First-principles data

Task: estimate the transition-state theory on r²SCAN+rVV10 (no better than guessing on published processes) result for the initial uptake of HfCl4 after the inhibitor tris(dimethylamino)(methyl)silane (100 Pa; a full layer wherever it stays) on clean copper (111) versus OH-terminated amorphous SiO2 (4.1 OH/nm²) (precursor at 10 Pa) (remark: this method missed its lab check on sticking probabilities; first steps on ideal surfaces, not a film's selectivity; one patch of a glass that a learned potential made; the limits are for a further step that takes 1 s or no time; the slab has a lower form; this approach missed its lab check on selectivity; uptake on SiO2 may be too high).
Answer: lower bound on log10(r_uptake on Cu(111) / r_uptake on SiO2) at 150 °C 0.9, lower bound on log10(r_uptake on Cu(111) / r_uptake on SiO2) at 250 °C -1.7, lower bound on log10(r_uptake on Cu(111) / r_uptake on SiO2) at 350 °C -3.4, upper limit of the common logarithm of the uptake rate on Cu(111) divided by that on SiO2, 150 °C 3.9, upper limit of the common logarithm of the uptake rate on Cu(111) divided by that on SiO2, 250 °C 3.8 and upper limit of the common logarithm of the uptake rate on Cu(111) divided by that on SiO2, 350 °C 3.7